{"compound": "Cs₂RbGe₃I₉", "space_group": "P3̄m1", "method": "PET-OMAD-S (machine-learned potential)", "minimum optical phonon frequency ω_min at the Γ point (imaginary modes negative) [cm⁻¹]": -74.24}
{"compound": "RuSi₂", "space_group": "Fm3̄m", "system": "in the unit cell of NiSi₂", "method": "PBE", "minimum optical phonon frequency ω_min at the Γ point (imaginary modes negative) [cm⁻¹]": 340.2}
{"compound": "SnTiSi2O8", "space_group": "I-4m2", "method": "rigid-ion Morse (force field)", "minimum optical phonon frequency ω_min at the Γ point (imaginary modes negative) [cm⁻¹]": 44.14}
{"compound": "half-Heusler TaFeSb", "system": "-0.5% equibiaxial strain in (001)", "method": "PBEsol", "minimum optical phonon frequency ω_min at the Γ point (imaginary modes negative) [cm⁻¹]": 181.9, "direction-averaged optical dielectric constant": 20.90, "directionally averaged long-wavelength refractive index": 4.571}
{"compound": "MoSSe", "space_group": "P6̄m2", "system": "+2% equibiaxial strain in (0001)", "method": "PBE+D3(BJ)", "minimum optical phonon frequency ω_min at the Γ point (imaginary modes negative) [cm⁻¹]": 30.53}
{"compound": "normal spinel Mg2SnO4", "space_group": "Fd-3m", "method": "PBE", "minimum optical phonon frequency ω_min at the Γ point (imaginary modes negative) [cm⁻¹]": 143.1, "direction-averaged optical dielectric constant": 3.872, "directionally averaged long-wavelength refractive index": 1.968, "ne − no": 0.000}
{"compound": "MgAl₃", "space_group": "Cmmm", "system": "+1.5% equibiaxial strain in (001)", "method": "PBEsol", "minimum optical phonon frequency ω_min at the Γ point (imaginary modes negative) [cm⁻¹]": 98.32}
{"compound": "In₂ScAlO₆", "space_group": "P4/mmm", "method": "PBEsol", "minimum optical phonon frequency ω_min at the Γ point (imaginary modes negative) [cm⁻¹]": -387.1}
{"compound": "TaB₂", "space_group": "P6₃/mmc", "method": "MACE-MPA-0 (machine-learned potential)", "minimum optical phonon frequency ω_min at the Γ point (imaginary modes negative) [cm⁻¹]": 80.19}
{"compound": "In₂GaAlO₆", "space_group": "P6̄m2", "system": "ε_biax = +3.6% in the (0001) plane, all other strains zero", "method": "PBEsol", "minimum optical phonon frequency ω_min at the Γ point (imaginary modes negative) [cm⁻¹]": 84.30, "direction-averaged optical dielectric constant": 4.557, "directionally averaged long-wavelength refractive index": 2.135}
{"compound": "HfWO₅", "space_group": "Pmn2₁", "method": "PET-OMat-S (machine-learned potential)", "minimum optical phonon frequency ω_min at the Γ point (imaginary modes negative) [cm⁻¹]": -59.27}
{"compound": "InAuTe", "space_group": "P6₃/mmc", "method": "PET-OMat-S (machine-learned potential)", "minimum optical phonon frequency ω_min at the Γ point (imaginary modes negative) [cm⁻¹]": -42.54}
{"compound": "CsAu₃O₂", "space_group": "P3̄m1", "method": "PBE", "minimum optical phonon frequency ω_min at the Γ point (imaginary modes negative) [cm⁻¹]": 18.49}
{"compound": "RbYOTe", "space_group": "Pmm2", "method": "PET-OMat-S+D3(BJ) (machine-learned potential)", "minimum optical phonon frequency ω_min at the Γ point (imaginary modes negative) [cm⁻¹]": 55.97}
{"compound": "B2 CoGa", "system": "-3.6% strain along the [110] axis, no transverse cell relaxation", "method": "PBE", "minimum optical phonon frequency ω_min at the Γ point (imaginary modes negative) [cm⁻¹]": 223.9}
{"compound": "Ga₃AlSb₂As₂", "space_group": "P3m1", "method": "PET-OMat-S (machine-learned potential)", "minimum optical phonon frequency ω_min at the Γ point (imaginary modes negative) [cm⁻¹]": 37.14}
{"compound": "HfSnSe4", "system": "sheet", "method": "PBEsol", "minimum optical phonon frequency ω_min at the Γ point (imaginary modes negative) [cm⁻¹]": 31.87}
{"compound": "CV2", "space_group": "P-3m1", "system": "+0.75% biaxial strain in the (0001) plane", "method": "MACE-MPA-0 (machine-learned potential)", "minimum optical phonon frequency ω_min at the Γ point (imaginary modes negative) [cm⁻¹]": 192.4}
{"compound": "NiO", "space_group": "P42/mmc", "system": "-2% uniaxial strain along [100]", "method": "LDA", "minimum optical phonon frequency ω_min at the Γ point (imaginary modes negative) [cm⁻¹]": 223.9}
{"compound": "Be₂RuPt", "space_group": "P4/mmm", "system": "at a pressure of 4 GPa", "method": "PBE", "remark": "doubtful", "minimum optical phonon frequency ω_min at the Γ point (imaginary modes negative) [cm⁻¹]": 218.8}
{"compound": "ordered HgSe₀.₂Te₀.₈", "space_group": "I4̄", "method": "Stillinger-Weber (force field)", "minimum optical phonon frequency ω_min at the Γ point (imaginary modes negative) [cm⁻¹]": 51.48}
{"compound": "ScAl₂N₃", "space_group": "P3m1", "system": "ε_biax = +2% in the (0001) plane, all other strains zero", "method": "PBEsol", "minimum optical phonon frequency ω_min at the Γ point (imaginary modes negative) [cm⁻¹]": 128.0, "direction-averaged optical dielectric constant": 5.677}
{"compound": "NiSe", "space_group": "P4₂/mmc", "system": "+1.5% uniaxial strain parallel to [001]", "method": "PBEsol", "minimum optical phonon frequency ω_min at the Γ point (imaginary modes negative) [cm⁻¹]": 121.5}
{"compound": "Sn2ZrTiO6", "space_group": "Amm2", "method": "PBE", "minimum optical phonon frequency ω_min at the Γ point (imaginary modes negative) [cm⁻¹]": -99.12, "direction-averaged optical dielectric constant": 6.417, "directionally averaged long-wavelength refractive index": 2.533}
{"compound": "ordered Ge₁.₅Si₁.₅N₄", "space_group": "Imm2", "system": "+3% equibiaxial strain in (001)", "method": "LDA", "minimum optical phonon frequency ω_min at the Γ point (imaginary modes negative) [cm⁻¹]": 165.2, "direction-averaged optical dielectric constant": 6.128, "directionally averaged long-wavelength refractive index": 2.475}
{"compound": "TiMoN2", "space_group": "P-6m2", "system": "at 9 GPa", "method": "PBE", "minimum optical phonon frequency ω_min at the Γ point (imaginary modes negative) [cm⁻¹]": 245.7}
{"compound": "ZrN", "space_group": "P6₃/mmc", "system": "-3% strain along the [11̄00] axis, no transverse cell relaxation", "method": "r²SCAN", "minimum optical phonon frequency ω_min at the Γ point (imaginary modes negative) [cm⁻¹]": 181.3}
{"compound": "ordered Ge₀.₆₂₅Si₀.₃₇₅", "space_group": "P3m1", "system": "+3.6% strain along the [11̄00] axis, no transverse cell relaxation", "method": "PET-MAD-S 1.6 (machine-learned potential)", "minimum optical phonon frequency ω_min at the Γ point (imaginary modes negative) [cm⁻¹]": 53.95}
{"compound": "VMoN₂", "space_group": "P6̄m2", "system": "+1% equibiaxial strain in (0001)", "method": "MACE-MPA-0 (machine-learned potential)", "minimum optical phonon frequency ω_min at the Γ point (imaginary modes negative) [cm⁻¹]": 93.75}
{"compound": "LiSrP", "space_group": "P6̄2m", "system": "in the unit cell of LiBaP", "method": "PBEsol", "minimum optical phonon frequency ω_min at the Γ point (imaginary modes negative) [cm⁻¹]": 84.35, "direction-averaged optical dielectric constant": 8.255}
{"compound": "AlBN₂", "space_group": "P3m1", "system": "at a pressure of 2 GPa", "method": "LDA", "minimum optical phonon frequency ω_min at the Γ point (imaginary modes negative) [cm⁻¹]": 306.0, "direction-averaged optical dielectric constant": 4.833}
{"compound": "MgTaNbO₆", "space_group": "P4₂nm", "system": "+2.25% equibiaxial strain in (001)", "method": "PBEsol", "minimum optical phonon frequency ω_min at the Γ point (imaginary modes negative) [cm⁻¹]": -49.73, "direction-averaged optical dielectric constant": 5.515, "directionally averaged long-wavelength refractive index": 2.348, "ne − no": 0.095}